At the HSE06 on r²SCAN geometries level, an H atom (of a hydroxyl; nearest O at 0.971 and 1.96 Å; its O has Ga at 2.02 Å (which has 5 O), Ga at 2.08 Å (4 O), Zn at 2.10 Å (5 O)) at an O vacancy holding two H (charge +2; as one H on metal and a hydroxyl; the missing O was bonded to 1 In and 2 Ga; nearest metals Ga at 1.9 Å, Ga at 2.1 Å, In at 2.3 Å, Zn at 2.9 Å and Zn at 3.1 Å) in InGaZnO4 in the amorphous phase (remark: such values missed their lab check, which had only other elements; a learned potential made the glass; includes a lasting rearrangement of the glass) shows a NQCC C_Q for ²H of 0.279 MHz and a η (EFG) of 0.04.